Calculated properties

DFT (LDA) predicts that Ga3Al2P2As3 (C2) (remark: doubtful: it includes the strain energy of another functional's geometry) has a formation energy of -0.4 eV per atom.
DFT (r2SCAN) gives titanium rhodium arsenide (TiRhAs) (P-62m) a formation energy of -0.9 eV per atom.
rev-vdW-DF2 predicts that titanium molybdenum carbide (Ti3MoC4) (R-3m) (remark: doubtful: it includes the strain energy of another functional's geometry) has a formation energy of -0.8 eV per atom.
BEEF-vdW gives magnesium lutetium aluminum oxide (MgLuAlO4) (R3m) (remark: doubtful: it includes the strain energy of another functional's geometry) a formation energy of -3.2 eV per atom.
PET-OMAD-S (machine-learned potential) gives ordered Zr2Se0.5S0.5 (C2/m) a formation energy of -1.1 eV per atom.
DFT (r2SCAN) gives Ag3InGa2Se6 (C2/m) a formation energy of -0.4 eV per atom.
GAM gives Rb3K2CuP2 (R-3m) a formation energy of 0.0 eV per atom.
hybrid DFT (HSE06) gives hafnium(IV) oxide (HfO2) (Pmn2_1) a formation energy of -3.7 eV per atom. Measurements on HfO2 (monoclinic, P21/c) find a formation enthalpy of -3.845 eV/atom (298 K).
SevenNet-l3i5 (machine-learned potential) gives Hf3ZrC4 (P4/mmm) a formation energy of -1.0 eV per atom.
PET-OMat-S (machine-learned potential) predicts that Pb3Sn2STe4 (R3m) has a formation energy of -0.4 eV per atom.
SOGGA predicts that SrCa5O6 (C2/m) (remark: doubtful: it includes the strain energy of another functional's geometry) has a formation energy of -2.9 eV per atom.
MACE-MPA-0 (machine-learned potential) predicts that LaIrSbO6 (P312) has a formation energy of -2.0 eV per atom.
r2SCAN+rVV10 predicts that Be2Ge2PAs3 (C2) has a formation energy of -0.3 eV per atom.
DFT (r2SCAN) gives Yb2GdIn3 (P-3m1) a formation energy of -0.6 eV per atom.
BEEF-vdW predicts that Tl2PtCl5Br (I4mm) (remark: doubtful: it includes the strain energy of another functional's geometry) has a formation energy of -0.9 eV per atom.
PET-OMAD-S (machine-learned potential) gives GaAl2N2P (P3m1) a formation energy of -0.6 eV per atom.